Computed values

MnP-type PdSi in Pnma, (010) surface, 5.2 Å film / PET-OMAD-S (machine-learned potential) / surface energy: 1.49 J/m2
ordered Sc0.6Al0.4N in Immm, C_N defect (next to 4 Al and 2 Sc), 10% C doping / DFT (PBEsol) / lattice constant a: 3.056 Å / lattice constant b: 4.405 Å / lattice constant c: 15.19 Å / mean distance from the doped site to its 6 nearest neighbours: 2.150 Å / change in volume per atom: 1.334 %
CaMgC2N4(010) in C2/m, film 8.6 angstroms in thickness / DFT (PBEsol) / electron affinity: 1.60 eV
zirconium nitride (ZrN), (10-10) film, ca. 8 Å thick, outermost nitrogen exchanged for arsenic / DFT (r2SCAN) / work function: 4.86 eV
orthorhombic ditungsten carbide(010), film 12.1 angstroms in thickness / DFT (r2SCAN) / work function: 4.35 eV [lab value: W2C (phase not stated): work function 4.58 eV (thermionic emission)]
Ta2O5 in Cmmm, (010) surface, 19.7 Å film / DFT (PBE) / surface energy: 0.59 J/m2
SnSi3O8 in C2 / RPBE / volume: 15.6 Å³/atom
MgO in Fm-3m, (001) surface, 17.0 Å film / DFT (PBE) / computed band gap: 3.61 eV [lab value: bulk MgO (rock-salt, Fm-3m): band gap 7.8 eV (approximate)]
ThN, (001) film, about 13 Å thick / DFT (r2SCAN) / density of states within about 0.2 eV of the Fermi level: 0.422 states/eV per atom
ordered PbSe0.8Te0.2(100) in C2/m, film 12.6 angstroms in thickness / WC / ionization potential: 4.56 eV
InAlPSb in R3m, V_In^{0} defect, 28-atom supercell, elemental reference states / PW91 (remark: doubtful: it includes the strain energy of another functional's geometry) / formation energy: 3.57 eV
ordered Ge0.5Si0.5O2 in C2, F_i^{0} defect, 36 atoms per supercell / DFT (PBE) / net spin moment of the cell: 1 μB / largest spin moment on one atom: 0.525 μB